First-principles data

crystal & symmetry & case & theory & remark & result & lab value \\
\hline
Cu2O & Pn-3m & (311) surface, 6.4 Å film & HSE06 & - & electron affinity χ 3.6 eV & Cu2O (cuprite, Pn-3m): electron affinity 3.1 eV (300 K, approximate) \\
Rh6Al2B & Fm-3m & Sn substituting for Al, 1 in 8 & PBEsol & doubtful & substitution energy 0.4 eV & - \\
silicon phosphide & P$\bar{3}$m1 & neutral P vacancy (V$_{\mathrm{P}}$), 36-site supercell, μ_P at the P-rich limit & r2SCAN+D3(BJ) & - & energy of formation 3.1 eV & - \\
ZrBrCl & - & isolated sheet & LDA & - & electron affinity χ 4.1 eV & - \\
Zr2PtS6 & P-3m1 & Ga substituting for Pt, 1 in 4 & r2SCAN & doubtful: it includes the strain energy of another functional's geometry & substitution energy 0.5 eV & - \\
ordered In$_{0.5}$Ga$_{0.5}$P$_{0.5}$As$_{0.5}$ & P2 & - & r2SCAN & - & a 5.768 angstrom; unit-cell parameter b 5.824 angstrom; cell parameter along the c axis 9.093 angstrom & - \\
Ba$_2$HfZr$_2$O$_8$ & C2/m & - & PBEsol & - & average volume per atom 16 A^3/atom & - \\
TaNi$_2$Te$_2$ & Pnma & - & HSE12s & - & density of electronic states g(E) within roughly 0.4 eV on either side of the Fermi level 0.353 states/eV per atom & - \\
Fe$_2$Ni$_5$ & C2/m & (100) surface plane, d$_{slab}$ = 15.0 Å & PBEsol & - & WF 4.9 eV & - \\
CuAgBiO$_4$ & P$\bar{1}$ & - & PBEsol & - & average distance between Ag and its 4 nearest neighbours 2.046 angstrom & - \\
Ta2Nb5 & R-3m & (0001) surface, 6.6 Å film & r2SCAN & - & surface energy 2.9 J m-2 & - \\
copper(I) hexafluoroantimonate & Fm$\bar{3}$m & - & EV93 & - & density of electronic states g(E) within roughly 0.4 eV on either side of the Fermi level 0.377 states/eV per atom; spin polarisation near the Fermi level -21.28 %; largest atomic spin magnetic moment 0.097 μ_B & - \\
ordered Cd$_{0.25}$Hg$_{0.25}$Zn$_{0.5}$S & I$\bar{4}$ & - & HSE06 & doubtful: it includes the strain energy of another functional's geometry & excess enthalpy over a mechanical mixture of I$\bar{4}$2d HgZnS$_2$ and I$\bar{4}$2d CdZnS$_2$ -0.304 meV atom⁻¹ & - \\
Zr$_3$Ta$_4$C$_7$ & C2/m & Hf substitutional on Zr (Hf$_{\mathrm{Zr}}$) (site 1 of 2), 1 of 9 replaced & r2SCAN+SOC & - & density of electronic states g(E) within roughly 0.4 eV on either side of the Fermi level 0.252 states/eV per atom & - \\
beta-RbCrCl$_3$ & - & (100) surface plane, d$_{slab}$ = 6.0 Å & HISS & not the ground state & electron affinity χ 1.5 eV & - \\
Rb$_2$Li$_4$Ac$_2$Bi$_3$Sb & Cm & - & SevenNet-l3i5 (machine-learned potential) & - & bulk elastic modulus 16 GPa & - \\
Ga5AlN4As2 & Cm & Sb substituting for N (site 2 of 4), 1 in 12 & HSE06 & doubtful: it includes the strain energy of another functional's geometry & substitution energy 1.3 eV & - \\
Ca$_3$PdIn$_3$Sn$_2$ & P$\bar{6}$2m & (10$\bar{1}$0) surface plane, d$_{slab}$ = 19.6 Å & BEEF-vdW & - & WF 3.6 eV & - \\
VPdS$_2$ & P$\bar{6}$m2 & neutral vanadium vacancy (Vac$_{\mathrm{V}}$), 36-atom supercell & HSE06 & - & density of electronic states g(E) within roughly 0.4 eV on either side of the Fermi level 0.337 states/eV per atom & - \\
MgZn5S5Te & P3m1 & neutral Zn interstitial, 48-atom cell, from the pure elements & r2SCAN & - & energy of formation 2.1 eV & - \\
Fe$_4$Co$_5$ & I4/mmm & (110) surface plane, d$_{slab}$ = 11.9 Å & r2SCAN+rVV10 & - & density of electronic states g(E) within roughly 0.2 eV on either side of the Fermi level 0.593 states/eV per atom; spin polarisation near the Fermi level -57.01 %; largest atomic spin magnetic moment 3.121 μ_B & - \\
Ti$_5$V$_2$C$_3$ & R$\bar{3}$m & - & r2SCAN & - & density of electronic states g(E) within roughly 0.4 eV on either side of the Fermi level 0.796 states/eV per atom & - \\
orthorhombic gallium(III) selenide & - & Al substitutional on Ga (Al$_{\mathrm{Ga}}$), 1 of 18 replaced & HSE06 & - & calculated widest DOS gap near the Fermi level E$_F$ 1.679 eV; calculated occupied-unoccupied gap 1.679 eV & undoped Ga2Se3 (β, Cc): band gap 1.98 eV (300 K, indirect, optical absorption) \\
CsRbGd2Se4 & P2/m & - & HISS & - & largest atomic spin magnetic moment 7.036 μ_B; excess enthalpy over a mechanical mixture of R$\bar{3}$m RbGdSe$_2$ and R$\bar{3}$m CsGdSe$_2$ 5.127 meV atom⁻¹ & - \\